First-principles data

formula; space group; case; method; remark; result
Cs₃Rb₃TeSe₅; P31m, no. 157; 1:1 superlattice; DFT-PBEsol; doubtful; directionally averaged hole effective mass (harmonic mean) 1.689 mₑ
MgAs₂; I4₁22, no. 98; -; SG4; -; "directionally averaged hole effective mass (harmonic mean) 0.228 mₑ; G_Hill 14.02 GPa; Young's modulus (Voigt–Reuss–Hill average) 37.85 GPa; elastic stiffness constant C11 44.81 GPa; elastic stiffness constant C12 39.00 GPa; elastic stiffness constant C13 33.37 GPa"
orthorhombic perovskite rubidium niobate; -; -; DFT-PBEsol; doubtful; directionally averaged hole effective mass (harmonic mean) 1.618 mₑ
GeSeS; Pc, no. 7; 1:1 superlattice; r²SCAN+D3(BJ); -; directionally averaged hole effective mass (harmonic mean) 0.548 mₑ
Cs₂LuScTe₄; R-3m, no. 166; 1:1 superlattice; r²SCAN+D3(BJ); -; directionally averaged hole effective mass (harmonic mean) 0.333 mₑ
InAl2GaP2Sb2; P1; -; DFT-PBEsol; -; directionally averaged hole effective mass (harmonic mean) 0.176 mₑ
RhSnS; P2₁/c, no. 14; -; DFT (r2SCAN); doubtful: the gap is so narrow that the bands may be inverted; directionally averaged hole effective mass (harmonic mean) 0.346 mₑ
SiGeSe₂S₂; P1, no. 1; 1:1 superlattice; r²SCAN+D3(BJ); -; directionally averaged hole effective mass (harmonic mean) 0.591 mₑ
Zn₂PN₃; Cmc2₁, no. 36; -; N12; -; directionally averaged hole effective mass (harmonic mean) 0.901 mₑ
BaAlSnH; P3m1, no. 156; -; DFT-PBEsol; -; directionally averaged hole effective mass (harmonic mean) 0.401 mₑ
Zn₂SeS; P-4m2, no. 115; 3:3 superlattice; DFT (LDA); -; directionally averaged hole effective mass (harmonic mean) 0.277 mₑ
KAgBr2; P4/mmm; 1 + 1 superlattice; DFT-PBEsol; doubtful; directionally averaged hole effective mass (harmonic mean) 0.674 mₑ
CsHTe; P2₁/m, no. 11; -; DFT-PBEsol; -; directionally averaged hole effective mass (harmonic mean) 0.663 mₑ
LaYTa2O8; P2; 1 + 1 superlattice; BLYP; -; directionally averaged hole effective mass (harmonic mean) 2.124 mₑ
Ba₂AlGaSn₂H₂; P3m1, no. 156; 1:1 superlattice; hybrid DFT (HSE06); doubtful: two programs disagree under PBEsol; directionally averaged hole effective mass (harmonic mean) 0.136 mₑ
Ir2Sn2SeS; P-1; 4 + 4 superlattice; DFT-PBEsol; -; directionally averaged hole effective mass (harmonic mean) 0.352 mₑ